Calculated properties

amorphous In-Ga-Zn oxide (In:Ga:Zn = 1:4:1), Ga atom (neighbours O at 1.87, 1.88, 2.00 and 2.17 Å; H at 1.68 Å; nearest metal Ga at 2.94 Å; 1.68 Å from the defect) at an O vacancy holding one H (charge 0; as H on metal; the missing O was bonded to 1 In, 1 Ga and 1 Zn; nearest metals In at 1.9 Å, Ga at 1.9 Å, Zn at 2.3 Å, Ga at 3.5 Å and Ga at 3.7 Å) by HSE06 on r²SCAN geometries (remark: not checked against measurements; a learned potential made the glass; it may ionize in a larger cell; this method's Ga and In couplings were 30 to 70% too small in two measured radicals; the isotropic part lacks core polarization; this form is never the stable one in HSE06) => isotropic ⁶⁹Ga hyperfine coupling 473 MHz, principal ⁶⁹Ga hyperfine value (smallest in size) 455 MHz, principal ⁶⁹Ga hyperfine value (middle in size) 456 MHz, principal ⁶⁹Ga hyperfine value (largest in size) 510 MHz
a-Ga-Zn-O (cation ratio Ga:Zn = 5:1), Ga atom (neighbours O at 1.83, 1.85, 1.86 and 1.89 Å; nearest metal Zn at 3.12 Å; 2.65 Å from the defect) at interstitial H (charge 0; as unbonded H; nearest metals Zn at 2.4 Å, Ga at 2.6 Å, Ga at 2.7 Å, Ga at 2.7 Å and Ga at 2.8 Å) by LAK on r²SCAN geometries (remark: a learned potential made the glass; the isotropic part lacks core polarization; this form is never the stable one in HSE06) => isotropic ⁶⁹Ga hyperfine coupling -38.5 MHz, principal ⁶⁹Ga hyperfine value (smallest in size) -37.0 MHz, principal ⁶⁹Ga hyperfine value (middle in size) -38.4 MHz, principal ⁶⁹Ga hyperfine value (largest in size) -40.1 MHz
amorphous InGaZnO_x (In/Ga/Zn molar ratio 1/3/2), Ga atom (neighbours O at 1.80, 1.85, 1.98 and 2.07 Å; nearest metal Ga at 2.73 Å; 4.94 Å from the defect) at an O vacancy (charge +1; the missing O was bonded to 3 Ga; nearest metals Ga at 2.1 Å, Ga at 2.5 Å, Ga at 2.6 Å, Zn at 2.7 Å and Ga at 3.5 Å) by DFT (r2SCAN) (remark: not checked against measurements; a learned potential made the glass; this method's Ga and In couplings were 30 to 70% too small in two measured radicals; the isotropic part lacks core polarization; this form is never the stable one in HSE06) => isotropic ⁶⁹Ga hyperfine coupling 461 MHz, principal ⁶⁹Ga hyperfine value (smallest in size) 422 MHz, principal ⁶⁹Ga hyperfine value (middle in size) 422 MHz, principal ⁶⁹Ga hyperfine value (largest in size) 539 MHz
amorphous InGaZnO_x (In/Ga/Zn molar ratio 1/3/6), Ga atom (neighbours O at 1.88, 1.90 and 1.90 Å; H at 2.13 Å; nearest metal Zn at 2.72 Å; 1.7 Å from the defect) with the most spin in its sphere at an O vacancy with one H 2.3 Å away (charge 0; as H on metal; the missing O was bonded to 1 Ga and 2 Zn; the metals nearest to the vacant site are Ga at 1.7 Å, Zn at 1.8 Å, Zn at 2.2 Å, Zn at 2.6 Å and Ga at 3.2 Å) by HSE06 on r²SCAN geometries (remark: not checked against measurements; a learned potential made the glass; this method's Ga and In couplings were 30 to 70% too small in two measured radicals; the isotropic part lacks core polarization; this form is never the stable one in HSE06) => isotropic ⁶⁹Ga hyperfine coupling 2340 MHz, principal ⁶⁹Ga hyperfine value (smallest in size) 2273 MHz, principal ⁶⁹Ga hyperfine value (middle in size) 2274 MHz, principal ⁶⁹Ga hyperfine value (largest in size) 2474 MHz
a-Ga-Zn-O (cation ratio Ga:Zn = 2:1), Ga atom (neighbours O at 1.82, 1.87, 1.88 and 1.88 Å; nearest metal Ga at 2.87 Å; 2.18 Å from the defect) at an O vacancy holding two H (charge +1; as H2; the missing O was bonded to 2 Ga and 2 Zn; nearest metals Ga at 2.2 Å, Ga at 2.3 Å, Zn at 2.3 Å, Zn at 2.4 Å and Zn at 3.4 Å) by LAK on r²SCAN geometries (remark: not checked against measurements; a learned potential made the glass; the isotropic part lacks core polarization; this form is never the stable one in HSE06) => isotropic ⁶⁹Ga hyperfine coupling 19.7 MHz, principal ⁶⁹Ga hyperfine value (smallest in size) 16.8 MHz, principal ⁶⁹Ga hyperfine value (middle in size) 17.1 MHz, principal ⁶⁹Ga hyperfine value (largest in size) 25.1 MHz
amorphous Ga2O3 (a-Ga2O3), Ga atom (neighbours O at 1.83, 1.84, 1.85 and 1.92 Å; nearest metal Ga at 2.82 Å; 7.32 Å from the defect) at an O vacancy holding one H (charge 0; as H on metal; the missing O was bonded to 3 Ga; nearest metals Ga at 1.8 Å, Ga at 2.3 Å, Ga at 2.8 Å, Ga at 3.1 Å and Ga at 3.6 Å) by LAK on r²SCAN geometries (remark: not checked against measurements; a learned potential made the glass; the isotropic part lacks core polarization; this form is never the stable one in HSE06) => isotropic ⁶⁹Ga hyperfine coupling 63.6 MHz, principal ⁶⁹Ga hyperfine value (smallest in size) 62.0 MHz, principal ⁶⁹Ga hyperfine value (middle in size) 62.2 MHz, principal ⁶⁹Ga hyperfine value (largest in size) 66.6 MHz
amorphous Ga-Zn oxide (Ga:Zn = 1:2), Ga atom (neighbours O at 1.82, 1.83 and 1.86 Å; nearest metal Zn at 2.98 Å; 1.74 Å from the defect) with the most spin in its sphere at an O vacancy (charge +1; the missing O was bonded to 3 Ga and 1 Zn; nearest metals Ga at 1.7 Å, Ga at 1.9 Å, Ga at 2.3 Å, Zn at 2.4 Å and Ga at 3.1 Å) by HSE06 on r²SCAN geometries (remark: not checked against measurements; a learned potential made the glass; this method's Ga and In couplings were 30 to 70% too small in two measured radicals; the isotropic part lacks core polarization; this form is never the stable one in HSE06) => isotropic ⁶⁹Ga hyperfine coupling 799 MHz, principal ⁶⁹Ga hyperfine value (smallest in size) 742 MHz, principal ⁶⁹Ga hyperfine value (middle in size) 745 MHz, principal ⁶⁹Ga hyperfine value (largest in size) 910 MHz
amorphous InGaZnO_x (In/Ga/Zn molar ratio 1/2/1), Ga atom (neighbours O at 1.87, 1.88, 1.90 and 2.02 Å; nearest metal Zn at 2.83 Å; 1.85 Å from the defect) at an O vacancy with one H 3.7 Å away (charge 0; as H on metal; the missing O was bonded to 1 In and 2 Ga; the metals nearest to the vacant site are In at 1.7 Å, Ga at 1.8 Å, In at 2.7 Å, Ga at 2.8 Å and Ga at 3.2 Å) by HSE06 on r²SCAN geometries (remark: not checked against measurements; a learned potential made the glass; it may ionize in a larger cell; this method's Ga and In couplings were 30 to 70% too small in two measured radicals; the isotropic part lacks core polarization; this form is never the stable one in HSE06) => isotropic ⁶⁹Ga hyperfine coupling 885 MHz, principal ⁶⁹Ga hyperfine value (smallest in size) 853 MHz, principal ⁶⁹Ga hyperfine value (middle in size) 857 MHz, principal ⁶⁹Ga hyperfine value (largest in size) 944 MHz